DFT results

HISS gives low-density amorphous InGaZnO₄ (4.75 g/cm³) with one O atom replaced by F (first shell of the O site before the defect is introduced: Ga at 1.82 Å, In at 2.07 and 2.17 Å) (remark: a learned potential made the glass; not checked against measurements; one site in one model) a transition level below conduction band (+1/-1) of 0.27 eV.